Calculated properties

Compound, Case, Method, Remark, Result
clean nickel (111) surface, "ordered monolayer of the amine C10H6F17N (R-NH2 → RNH2*, R = 1H,1H,2H,2H-perfluorodecyl), 2.75 molecules per square nanometre, with 1 in the computational cell", BEEF-vdW on rev-vdW-DF2 geometries, this kind of calculation missed its lab check; such changes were mostly too negative, change in work function on coating -1.09 eV
4H-SiC, "complex formed by the N interstitial and a Ti substitutional on Si, 4H polytype, charge 0, spin 1/2, on the quasi-cubic site of Si, about Cs symmetry, nucleus: Si with 4 C at 1.85 to 1.89 Å, 2.65 Å from the atom with the most spin, mean of 2 alike", r2SCAN on HSE06 geometries, -, net spin on the atom (in its Voronoi cell) 0.062 electrons
T-phase (P4mm) PbZr0.5Ti0.5O3 (001) layer between two grounded Rh (001) contacts, "16 cation planes thick, ending in (Zr,Ti)O2 below and PbO above, ordered alloy, fcc Rh strained to fit the film, single domain, polarized away from the top interface", r2SCAN+rVV10, not checked against measurements; the electrode is strained by up to 6.0%; an interface reacted, out-of-plane zero-field polarization of the structure in the film's middle 81.7 μC/cm²; electric displacement field in the film's middle 81.0 μC/cm²; out-of-plane strain in the film's middle (relative to the bulk at the same in-plane lattice) -0.2 %
"Si_2O≡Si• dangling bond with added CH3, near the HfO2/Si(001) interface", "interface 1 (HfO2 on the upper Si(001) face), 0.5 Å into the Si", HISS, "one site in one model; the site was built around H, so may be tight; a lower structure may be missing; not checked against measurements", binding energy (positive if bound) relative to a free CH3 radical (charge 0 before and after) 2.88 eV; binding energy (positive if bound) relative to a free CH3 radical (Fermi level at the VBM of Si) 2.46 eV; binding energy (positive if bound) relative to a free CH3 radical (Fermi level at mid-gap of Si) 2.88 eV; binding energy (positive if bound) relative to a free CH3 radical (Fermi level at the CBM of Si) 2.84 eV
monoclinic ZrO2, "complex formed by a La substitutional on Zr and a C substitutional on O, charge +3, at a 3-fold site of O, C1 symmetry, local vibrational mode: the highest of 3", HSE06 at r2SCAN's lattice, "its lab check passed, but had no case like this; the structure may be metastable in r2SCAN", harmonic wavenumber 1346 cm-1
second intermediate in the aqueous cleavage of the Si-O bond of Si(CH2OH)(OH)2-OSiH3 (a cluster model of a low-k film or a silane's monolayer) by HF with H3O⁺, "3 further explicit waters, etchant at 1 mol/L, its parts already together, associative path; at this point: adduct", ωB97M-V/SMD//B3LYP-D4, -, Si-O Wiberg bond order (bond to the leaving group) 0.31; intrinsic atomic orbital charge on the central Si 1.82 e; intrinsic atomic orbital charge on the leaving O -0.84 e; Si-F Wiberg bond order (new bond) 0.53
amorphous In-Ga-Zn oxide (In:Ga:Zn = 5:1:6), "O atom (neighbours In at 2.03 Å (which has 5 O), In at 2.06 Å (5 O), In at 2.10 Å (5 O); 2.82 Å from the defect) at an O vacancy holding one H (charge +1; as H on metal; the missing O was bonded to 3 In; nearest metals In at 2.1 Å, In at 2.3 Å, In at 2.5 Å, Zn at 3.4 Å and In at 3.5 Å)", r2SCAN ΔSCF, "not checked against measurements; a learned potential made the glass; without the cell's charged background, about 0.2 eV higher per unit of positive charge", core-level O 1s binding-energy shift (relative to its element's mean in the defect-free film) -0.17 eV
amorphous Ga-Zn oxide (Ga:Zn = 2:1), "O atom (bonded to 3 Ga at 1.82 to 2.00 Å), defect-free, quenched sample 4", LAK on r2SCAN geometries, such values missed their lab check; a learned potential made the glass, quadrupole coupling C_Q of ¹⁷O -4.03 MHz